First-principles data

1. ZnHgBr4, sheet, +1.2% biaxial strain in its plane: PET-MAD-S 1.6 (machine-learned potential) lowest optical phonon frequency at Γ (imaginary shown as negative) 35.28 cm⁻¹
2. Au3InSn4 (P-3m1), -2.25% biaxial strain in the (11-20) plane, other dimensions held: DFT-PBEsol mean nearest-neighbour distance 2.798 Å, d_min(Sn–first shell) 2.764 Å, d_max from Sn to its first coordination shell 3.537 Å
3. TiO2 (Pnma), +2.25% shear strain between [100] and [001]: PET-OMat-S (machine-learned potential) lowest optical phonon frequency at Γ (imaginary shown as negative) 23.98 cm⁻¹
4. RuCoNi2 (R3m): DFT-PBEsol DOS near E_F (about ±0.2 eV) 1.345 states/eV per atom, spin polarization P close to the Fermi level -22.91 %, max. atomic spin moment m_s 1.654 μB
5. Cu2TlInSe4 (I-4): PET-OMAD-S (machine-learned potential) (remark: without LO-TO splitting) highest phonon wavenumber at q = 0 (without LO–TO splitting) 201 cm⁻¹
6. Y3AlO6 (R3): HSEsol calculated E_g (direct) 6.134 eV
7. C54-titanium disilicide, at 7.5 GPa: DFT (r2SCAN) calculated VBM–CBM gap 0.00 eV [measured: TiSi2 (face-centred orthorhombic, Fddd) at ambient pressure: band gap = 0 eV (a metal, no gap)]
8. TiNbCu4 (F-43m), +1% biaxial strain in the (001) plane: SevenNet-0 (machine-learned potential) energy difference ΔE with respect to the unstrained lattice 1.177 meV atom⁻¹, average in-plane stress (σ_xx + σ_yy)/2 (tensile > 0) 1.421 GPa
9. CuZn2ScSe4 (I-42m), -3% biaxial strain in the (001) plane: DFT-PBEsol calculated VBM–CBM gap 1.20 eV
10. Chevrel-phase Mo6TlSe8: PET-OMat-S (machine-learned potential) cell volume per atom 22.6 Å³ per atom
11. FeCoC2O6 (R-3), -0.8% biaxial strain in the (0001) plane: DFT (LDA) DOS near E_F (about ±0.2 eV) 0.857 states/eV per atom, spin polarization P close to the Fermi level -97.78 %, max. atomic spin moment m_s 3.625 μB, energy difference ΔE with respect to the unstrained lattice 1.079 meV atom⁻¹, average in-plane stress (σ_xx + σ_yy)/2 (tensile > 0) -2.352 GPa
12. dhcp palladium, +1% biaxial strain in the (0001) plane: MEAM (force field) energy difference ΔE with respect to the unstrained lattice 2.587 meV atom⁻¹, average in-plane stress (σ_xx + σ_yy)/2 (tensile > 0) 2.720 GPa
13. W3MoS2Se6 (P3m1), +2.4% uniaxial strain along [11-20]: PBE+D3(BJ) cell length a 3.252 Å, c-axis lattice parameter 25.10 Å, crystallographic density D_x 8.444 g cm⁻³, mean nearest-neighbour distance 2.485 Å, d_min(Mo–first shell) 2.513 Å, d_max from Mo to its first coordination shell 2.532 Å
14. Sr2MnGa3O8 (P21): DFT (r2SCAN) max. atomic spin moment m_s 3.620 μB
15. BST 50/50 (BaSrTi2O6) (Pmm2), +2.25% uniaxial strain along [100], other dimensions held: vdW-DF-cx energy difference ΔE with respect to the unstrained lattice 5.849 meV atom⁻¹, longitudinal stress in uniaxial tension (+) or compression (−) 6.498 GPa
16. Ca2In3As3 (P4mm): DFT-PBEsol heat of formation -0.46 eV atom⁻¹